| Formula | Symmetry | System | Theory | Result |
|---|---|---|---|---|
| Pb3Sn2SeTe4 | I4mm, #107 | +2.4% uniaxial strain along [100], other dimensions held | DFT-r2SCAN | average distance from each atom to its closest neighbor 3.040 angstrom; minimum distance from Sn to its nearest neighbors 2.821 angstrom; maximum first-shell Sn–neighbour separation r_max 3.438 angstrom |
| Cd4LaY | F-43m, #216 | on the lattice of Mg4LaY | DFT-r2SCAN | average distance from each atom to its closest neighbor 3.238 angstrom; mean bond length between the Cd site and its 6 nearest neighbours 3.065 angstrom |